Computed values

formula & space group & system & method & remark & result \\
\hline
EuGaAl$_{3}$ intermetallic & I$\bar{4}$m2, No. 119 & (001) biaxial strain, ε = -2% & SevenNet-l3i5 (machine-learned potential) & - & energy difference ΔE with respect to the unstrained lattice 3.774 meV/atom; average in-plane stress (tensile positive) -1.440 GPa \\
δ′-NNb & P6$_{3}$/mmc, No. 194 & (0001) biaxial strain, ε$_{∥}$ = +1.6%, ε$_{⊥}$ = 0 & MACE-MPA-0 (machine-learned potential) & - & energy difference ΔE with respect to the unstrained lattice 12.57 meV/atom; average in-plane stress (tensile positive) 11.22 GPa \\
TaMoPt4Si6 & Pm & -1.6% uniaxial strain along [001] & MACE-MPA-0 (machine-learned potential) & - & energy difference ΔE with respect to the unstrained lattice 2.834 meV/atom; uniaxial tensile stress (negative in compression) -3.735 GPa \\
barium zirconium titanium oxide (Ba$_{2}$ZrTiO$_{6}$) & P4/mmm, No. 123 & +1.5% strain applied along the [001] axis & PET-OMat-S+D3(BJ) (machine-learned potential) & - & energy difference ΔE with respect to the unstrained lattice 1.753 meV/atom; uniaxial tensile stress (negative in compression) 2.149 GPa \\
zirconium titanium nitride (Zr$_{3}$Ti$_{4}$N$_{7}$) & C2/m, No. 12 & +0.8% strain applied along the [001] axis & PET-OMAD-S (machine-learned potential) & - & energy difference ΔE with respect to the unstrained lattice 0.757 meV/atom; uniaxial tensile stress (negative in compression) 2.901 GPa \\
C$_{6}$PbSi$_{5}$ & P3m1, No. 156 & (0001) biaxial strain, ε = -3.6% & PBE & - & energy difference ΔE with respect to the unstrained lattice 47.86 meV/atom; average in-plane stress (tensile positive) -19.36 GPa \\
Pb2HfZrO6 & I4mm & -2% biaxial strain in the (110) plane & PET-OMat-S (machine-learned potential) & - & energy difference ΔE with respect to the unstrained lattice 9.818 meV/atom; average in-plane stress (tensile positive) -5.681 GPa \\
tsumoite (BiTe) & - & (0001) biaxial strain, ε = +2.4% & PET-OMat-S+D3(BJ) (machine-learned potential) & - & energy difference ΔE with respect to the unstrained lattice 5.878 meV/atom; average in-plane stress (tensile positive) 1.136 GPa \\
zirconium oxide (ZrO$_{2}$) & P4$_{2}$/nmc, No. 137 & -1.5% strain applied along the [001] axis & rigid-ion Morse (force field) & doubtful: this method may have relaxed the cell to another structure than the given one & energy difference ΔE with respect to the unstrained lattice 5.035 meV/atom; uniaxial tensile stress (negative in compression) -9.828 GPa \\
In2GaAlP4 & I-4 & -2% biaxial strain in the (100) plane & PET-MAD-S 1.6 (machine-learned potential) & - & energy difference ΔE with respect to the unstrained lattice 5.694 meV/atom; average in-plane stress (tensile positive) -2.103 GPa \\
CSi$_{5}$ & I$\bar{4}$m2, No. 119 & -1% strain applied along the [001] axis & Tersoff (force field) & doubtful: it relaxed to a cell whose proportions differ from the given one's by over 8% & energy difference ΔE with respect to the unstrained lattice 0.584 meV/atom; uniaxial tensile stress (negative in compression) -1.150 GPa \\
InGaNSb & P3m1 & +0.5% biaxial strain in the (0001) plane & PET-OMat-S (machine-learned potential) & - & energy difference ΔE with respect to the unstrained lattice 0.476 meV/atom; average in-plane stress (tensile positive) 0.646 GPa \\
cesium silver bismuth bromide (Cs$_{2}$AgBiBr$_{6}$) & P4/mmm, No. 123 & +1.5% strain applied along the [100] axis & PET-OMAD-S (machine-learned potential) & - & energy difference ΔE with respect to the unstrained lattice 1.102 meV/atom; uniaxial tensile stress (negative in compression) 0.629 GPa \\
ordered Sc$_{0.5}$In$_{0.5}$N & C2/m, No. 12 & applied [001]–[010] shear of +0.75% & LDA & - & energy difference ΔE with respect to the unstrained lattice 0.243 meV/atom; shearing stress 0.890 GPa \\
tetragonal HfO$_{2}$ & - & (001) biaxial strain, ε = -1% & PBE & - & energy difference ΔE with respect to the unstrained lattice 4.336 meV/atom; average in-plane stress (tensile positive) -5.902 GPa \\
HfSSe & - & sheet, under an in-plane biaxial strain of +0.75% & PET-MAD-S 1.6 (machine-learned potential) & - & energy difference ΔE with respect to the unstrained lattice 1.244 meV/atom; average in-plane stress σ$_{2D}$ (+ tensile, − compressive) 0.646 N/m \\
lithium lanthanum antimonide (LiLaSb$_{2}$) & P4/nmm, No. 129 & (001) biaxial strain, ε$_{∥}$ = -2.25%, ε$_{⊥}$ = 0 & PET-MAD-S 1.6 (machine-learned potential) & - & energy difference ΔE with respect to the unstrained lattice 11.61 meV/atom; average in-plane stress (tensile positive) -3.253 GPa \\
lithium tantalum niobium oxide (Li$_{2}$TaNbO$_{6}$) & C2, No. 5 & +1% strain applied along the [010] axis & WC & - & energy difference ΔE with respect to the unstrained lattice 0.602 meV/atom; uniaxial tensile stress (negative in compression) 1.647 GPa \\
Ge$_{2}$InTe$_{5}$Y & P3m1, No. 156 & (0001) biaxial strain, ε = -1% & rev-vdW-DF2 & - & energy difference ΔE with respect to the unstrained lattice 1.589 meV/atom; average in-plane stress (tensile positive) -0.814 GPa \\
sodium lithium zinc sulfide (Na$_{3}$LiZn$_{2}$S$_{4}$) & Imm2, No. 44 & +2.4% strain applied along the [100] axis & PBE & - & energy difference ΔE with respect to the unstrained lattice 2.673 meV/atom; uniaxial tensile stress (negative in compression) 1.731 GPa \\
Ga3PAs2 & Imm2 & -2.25% uniaxial strain along [001] & GFN1-xTB (tight binding) & - & energy difference ΔE with respect to the unstrained lattice 2.211 meV/atom; uniaxial tensile stress (negative in compression) -1.311 GPa \\
Li2BiNbO6 & R3 & -1% biaxial strain in the (0001) plane & MACE-MPA-0 (machine-learned potential) & - & energy difference ΔE with respect to the unstrained lattice 1.396 meV/atom; average in-plane stress (tensile positive) -1.951 GPa \\
β-N$_{4}$Si$_{3}$ & P6$_{3}$/m, No. 176 & -0.5% strain applied along the [0001] axis & PBE & - & energy difference ΔE with respect to the unstrained lattice 0.430 meV/atom; uniaxial tensile stress (negative in compression) -2.460 GPa \\
molybdenum selenide (MoSe$_{2}$) & - & sheet, under an in-plane biaxial strain of -1% & r²SCAN & - & energy difference ΔE with respect to the unstrained lattice 3.148 meV/atom; average in-plane stress σ$_{2D}$ (+ tensile, − compressive) -1.503 N/m \\
magnesium cadmium zinc selenide (Mg$_{2}$CdZnSe$_{4}$) & Pm, No. 6 & -1% strain applied along the [100] axis & revPBE & - & energy difference ΔE with respect to the unstrained lattice 0.545 meV/atom; uniaxial tensile stress (negative in compression) -0.616 GPa \\
indium gallium aluminum nitride (In$_{2}$GaAlN$_{4}$) & Cm, No. 8 & +2% strain along the [100] axis, no transverse cell relaxation & GFN1-xTB (tight binding) & - & energy difference ΔE with respect to the unstrained lattice 2.613 meV/atom; uniaxial tensile stress (negative in compression) 2.794 GPa \\
wurtzite CuCl & P63mc & +3% biaxial strain in the (0001) plane & PBE & - & energy difference ΔE with respect to the unstrained lattice 5.979 meV/atom; average in-plane stress (tensile positive) 1.990 GPa \\
CoGeNi$_{3}$Si$_{3}$ & Pm, No. 6 & (001) biaxial strain, ε = +1% & PBEsol & - & energy difference ΔE with respect to the unstrained lattice 2.201 meV/atom; average in-plane stress (tensile positive) 2.962 GPa \\
ordered InAs$_{0.5}$Sb$_{0.5}$ & R3m, No. 160 & +2% strain applied along the [1$\bar{1}$00] axis & MACE-MPA-0 (machine-learned potential) & - & energy difference ΔE with respect to the unstrained lattice 2.047 meV/atom; uniaxial tensile stress (negative in compression) 1.002 GPa \\
Hg4SSe3 & P3m1 & -1.2% biaxial strain in the (0001) plane & PBEsol & - & energy difference ΔE with respect to the unstrained lattice 2.203 meV/atom; average in-plane stress (tensile positive) -1.024 GPa \\
lutetium lanthanum ruthenium silicide (LuLaRu$_{6}$Si$_{4}$) & P6/mmm, No. 191 & (0001) biaxial strain, ε = -3% & PBEsol & doubtful & energy difference ΔE with respect to the unstrained lattice 30.88 meV/atom \\
lead titanium oxide (PbTiO$_{3}$) & Amm2, No. 38 & (001) biaxial strain, ε = -2% & MACE-MPA-0 (machine-learned potential) & - & energy difference ΔE with respect to the unstrained lattice 9.956 meV/atom; average in-plane stress (tensile positive) -6.246 GPa \\